Calculated properties

When Si2Te (Cmcm) is calculated with optB86b-vdW, the magnetic moment per atom is 0.00 μ_B/atom.

We ran r2SCAN+rVV10 on CdCu2Se3SnTe (Cm) and found that its magnetic moment per atom is 0.00 μ_B/atom.

When In5Se8 (F-43m) is calculated with r2SCAN (remark: the magnetic order is undecided), the magnetic moment per atom is 0.06 μ_B/atom.

We ran r2SCAN+rVV10 on pyrite-type tin dioxide and found that its magnetic moment per atom is 0.00 μ_B/atom.

We ran r2SCAN on Fe6Ge4Zr (R-3m) and found that its magnetic moment per atom is 0.00 μ_B/atom.

When AuBaGa (P213) is calculated with r2SCAN, the magnetic moment per atom is 0.00 μ_B/atom.

We ran r2SCAN on S3ScTb (Pnma) (remark: 4f moments left out) and found that its magnetic moment per atom is 0.00 μ_B/atom.

When strontium selenate (P21/c) is calculated with r2SCAN+rVV10, the magnetic moment per atom is 0.00 μ_B/atom.

When CaNiSn3 (I4mm) is calculated with r2SCAN, the magnetic moment per atom is 0.00 μ_B/atom.

We ran r2SCAN on Li2Pt3Ge (R-3m) and found that its magnetic moment per atom is 0.00 μ_B/atom.

We ran r2SCAN+rVV10 on t-hafnium oxide and found that its magnetic moment per atom is 0.00 μ_B/atom.

When Ni2V4O9 (P1) is calculated with r2SCAN+U, the magnetic moment per atom is 0.13 μ_B/atom.

When B2CaHfO6 (R-3) is calculated with HSE06, the magnetic moment per atom is 0.00 μ_B/atom.

We ran r2SCAN+U on orthorhombic chromium molybdate and found that its magnetic moment per atom is 0.00 μ_B/atom.

When BaOsSi (P4/nmm) is calculated with optB86b-vdW, the magnetic moment per atom is 0.00 μ_B/atom.

We ran r2SCAN+U on CaCu2O4Ra (P4/mmm) and found that its magnetic moment per atom is 0.00 μ_B/atom.